First-principles data

Hf2V3Pt (R-3m), -0.75% uniaxial strain along [0001] by r2SCAN → average volume per atom 16.2 Å³/atom
TiRh2In (Fm-3m) by r2SCAN → lowest ω_opt(Γ) (< 0 if imaginary) 143.7 cm⁻¹